HSE06 run on tetragonal InMg3Sr8Ba4 in I4mm (remark: doubtful: it includes the strain energy of another functional's geometry) finished: enthalpy of mixing ΔH_mix from the P4mm end members BaSr2Mg and BaSr2In = -5.519 meV per atom